Calculated properties

Task: estimate the DFT (r2SCAN) result for an O atom (of a hydroxyl; neighbours Zn at 1.97 Å (which has 4 O), Zn at 1.98 Å (4 O), Zn at 2.46 Å (5 O); H at 0.971 Å; 0.97 Å from the defect) at interstitial H (charge +1; as a hydroxyl; nearest metals Zn at 2.3 Å, Zn at 2.3 Å, Zn at 2.5 Å, Zn at 2.6 Å and Zn at 2.6 Å) in amorphous gallium zinc oxide with an atomic Ga:Zn ratio of 1:5 (remark: not checked against measurements; a learned potential made the glass; without the cell's charged background, about 0.2 eV higher per unit of positive charge; with the core hole its sign may differ).
Answer: initial-state O 1s binding-energy shift (relative to its element's mean in the defect-free film) 0.47 eV and initial-state O 1s binding-energy shift (relative to the same atom without the defect) 1.04 eV

Task: estimate the DFT (r2SCAN) result for an O atom (neighbours Ga at 1.80 Å (which has 4 O), Ga at 1.82 Å (4 O), In at 2.20 Å (6 O); 2.54 Å from the defect) at an O vacancy (charge +2; the missing O was bonded to 1 In and 2 Ga; nearest metals Ga at 2.6 Å, In at 2.7 Å, In at 2.9 Å, Ga at 2.9 Å and Ga at 3.5 Å) in amorphous indium gallium oxide with an atomic In:Ga ratio of 2:1 (remark: not checked against measurements; a learned potential made the glass; includes a lasting rearrangement of the glass; without the cell's charged background, about 0.2 eV higher per unit of positive charge; with the core hole its sign may differ).
Answer: initial-state O 1s binding-energy shift (relative to its element's mean in the defect-free film) 0.23 eV and initial-state O 1s binding-energy shift (relative to the same atom without the defect) -0.50 eV

Task: estimate the DFT (r2SCAN) result for an O atom (bonded to 2 Ga and 1 Zn; 2.57 Å from the defect) at an O vacancy holding one H (charge +1; as H on metal; the missing O was bonded to 1 Ga and 3 Zn; nearest metals Zn at 1.9 Å, Zn at 1.9 Å, Ga at 2.0 Å, Zn at 2.4 Å and Zn at 3.7 Å) in amorphous gallium zinc oxide with an atomic Ga:Zn ratio of 1:1 (remark: not checked against measurements; a learned potential made the glass; without the cell's charged background, about 0.2 eV higher per unit of positive charge; with the core hole its sign may differ).
Answer: initial-state O 1s binding-energy shift (relative to its element's mean in the defect-free film) -0.26 eV and initial-state O 1s binding-energy shift (relative to the same atom without the defect) 0.48 eV

Task: estimate the DFT (r2SCAN) result for an O atom (bonded to 1 In and 2 Ga; 2.57 Å from the defect) at interstitial H (charge +1; as a hydroxyl; nearest metals Ga at 2.4 Å, In at 2.8 Å, Ga at 2.8 Å, Ga at 3.0 Å and In at 3.1 Å) in In-Ga-Zn oxide (amorphous, 1:4:1 metal atomic ratio) (remark: not checked against measurements; a learned potential made the glass; without the cell's charged background, about 0.2 eV higher per unit of positive charge; with the core hole its sign may differ).
Answer: initial-state O 1s binding-energy shift (relative to its element's mean in the defect-free film) 0.49 eV and initial-state O 1s binding-energy shift (relative to the same atom without the defect) 0.18 eV

Q: What does DFT (r2SCAN) give for an O atom (bonded to 3 Zn; 3.24 Å from the defect) at interstitial H (charge -1; as H on metal; nearest metals Zn at 1.6 Å, Zn at 1.7 Å, Zn at 3.2 Å, Zn at 3.2 Å and Zn at 3.2 Å) in amorphous indium zinc oxide with an atomic In:Zn ratio of 1:2 (remark: not checked against measurements; a learned potential made the glass; usually not the lowest form at this charge; without the cell's charged background, about 0.2 eV higher per unit of positive charge; with the core hole its sign may differ)?
A: The initial-state O 1s binding-energy shift (relative to its element's mean in the defect-free film) is -0.42 eV and the initial-state O 1s binding-energy shift (relative to the same atom without the defect) is -0.03 eV.

Q: What does DFT (r2SCAN) give for an O atom (bonded to 2 In and 2 Zn; 2.92 Å from the defect) at an O vacancy holding two H (charge +2; as one H on metal and a hydroxyl; the missing O was bonded to 3 In and 1 Zn; nearest metals In at 2.2 Å, In at 2.4 Å, Zn at 2.5 Å, In at 3.1 Å and In at 3.2 Å) in In-Ga-Zn oxide (amorphous, 1:3:6 metal atomic ratio) (remark: not checked against measurements; a learned potential made the glass; without the cell's charged background, about 0.2 eV higher per unit of positive charge; with the core hole its sign may differ)?
A: The initial-state O 1s binding-energy shift (relative to its element's mean in the defect-free film) is 0.66 eV and the initial-state O 1s binding-energy shift (relative to the same atom without the defect) is 0.45 eV.

Q: What does DFT (r2SCAN) give for an O atom (bonded to 2 In and 1 Zn; 2.79 Å from the defect) at an O vacancy with one H 3.1 Å away (charge -1; as H on metal; the missing O was bonded to 1 In, 2 Ga and 1 Zn; the metals nearest to the vacant site are Zn at 1.6 Å, In at 2.0 Å, Ga at 2.3 Å, In at 3.2 Å and Ga at 3.4 Å) in a-InGaZnO4 at a low density of 5.24 g/cm³ (remark: not checked against measurements; a learned potential made the glass; it may ionize in a larger cell; metals trap two of the electrons, and in HSE06 such forms are almost never as stable as charge +1; without the cell's charged background, about 0.2 eV higher per unit of positive charge; with the core hole its sign may differ)?
A: The initial-state O 1s binding-energy shift (relative to its element's mean in the defect-free film) is -0.45 eV and the initial-state O 1s binding-energy shift (relative to the same atom without the defect) is -0.18 eV.

Task: estimate the DFT (r2SCAN) result for an O atom (bonded to 3 In; 1.73 Å from the defect) at interstitial H (charge +1; as a hydroxyl; nearest metals Ga at 2.4 Å, In at 2.6 Å, In at 2.7 Å, In at 2.9 Å and In at 3.1 Å) in amorphous In-Ga oxide (In:Ga = 3:1) (remark: not checked against measurements; a learned potential made the glass; without the cell's charged background, about 0.2 eV higher per unit of positive charge; with the core hole its sign may differ).
Answer: initial-state O 1s binding-energy shift (relative to its element's mean in the defect-free film) -0.01 eV and initial-state O 1s binding-energy shift (relative to the same atom without the defect) 0.29 eV

Task: estimate the DFT (r2SCAN) result for an O atom (bonded to 3 Ga; 3.10 Å from the defect) at an O vacancy (charge +2; the missing O was bonded to 3 Ga; nearest metals Ga at 2.2 Å, Ga at 2.5 Å, Ga at 2.5 Å, Ga at 3.0 Å and Ga at 3.6 Å) in amorphous Ga2O3 (remark: not checked against measurements; a learned potential made the glass; without the cell's charged background, about 0.2 eV higher per unit of positive charge; with the core hole its sign may differ).
Answer: initial-state O 1s binding-energy shift (relative to its element's mean in the defect-free film) -0.06 eV and initial-state O 1s binding-energy shift (relative to the same atom without the defect) 0.07 eV

Q: What does DFT (r2SCAN) give for an O atom (bonded to 4 Zn; 3.04 Å from the defect) at an O vacancy holding two H (charge 0; as two H on metals; the missing O was bonded to 1 In and 3 Zn; nearest metals In at 2.0 Å, Zn at 2.1 Å, Zn at 2.1 Å, Zn at 2.3 Å and In at 3.3 Å) in amorphous indium zinc oxide with an atomic In:Zn ratio of 1:3 (remark: not checked against measurements; a learned potential made the glass; with the core hole its sign may differ)?
A: The initial-state O 1s binding-energy shift (relative to its element's mean in the defect-free film) is 0.26 eV and the initial-state O 1s binding-energy shift (relative to the same atom without the defect) is 0.27 eV.

Q: What does DFT (r2SCAN) give for an O atom (bonded to 2 In and 1 Ga; 3.62 Å from the defect) at interstitial H (charge +1; as a hydroxyl; nearest metals Ga at 2.3 Å, Ga at 2.6 Å, In at 2.6 Å, In at 3.0 Å and Ga at 3.0 Å) in In-Ga-Zn oxide (amorphous, 2:3:1 metal atomic ratio) (remark: not checked against measurements; a learned potential made the glass; without the cell's charged background, about 0.2 eV higher per unit of positive charge; with the core hole its sign may differ)?
A: The initial-state O 1s binding-energy shift (relative to its element's mean in the defect-free film) is 0.15 eV and the initial-state O 1s binding-energy shift (relative to the same atom without the defect) is 0.54 eV.

Q: What does DFT (r2SCAN) give for an O atom (bonded to 1 Ga and 3 Zn; 3.40 Å from the defect) at interstitial H (charge -1; as H on metal; nearest metals Zn at 1.7 Å, Ga at 1.7 Å, Ga at 2.8 Å, Ga at 3.0 Å and Ga at 3.4 Å) in amorphous gallium zinc oxide with an atomic Ga:Zn ratio of 2:1 (remark: not checked against measurements; a learned potential made the glass; usually not the lowest form at this charge; without the cell's charged background, about 0.2 eV higher per unit of positive charge; with the core hole its sign may differ)?
A: The initial-state O 1s binding-energy shift (relative to its element's mean in the defect-free film) is 0.49 eV and the initial-state O 1s binding-energy shift (relative to the same atom without the defect) is -0.24 eV.